Computed values

- Si dangling bond with mixed back-bonding (two C, one N) near nitrided-SiO₂-covered 4H-SiC(112̄0), 0.6 Å into the 4H-SiC from interface 2, total charge -1, reaction: Si-H + H in a bond of the channel → bare Si + H2: HISS (remark: one path at one site in one model; the bonds that change differ from those named; the same calculation in HSE06 missed its lab check) energy of the initial state relative to the neutral dangling bond alone, H2 in the gas and an electron at the conduction edge of 4H-SiC -1.01 eV, energy of the transition state relative to the neutral dangling bond alone, H2 in the gas and an electron at the conduction edge of 4H-SiC 0.72 eV, energy of the final state relative to the neutral dangling bond alone, H2 in the gas and an electron at the conduction edge of 4H-SiC 0.07 eV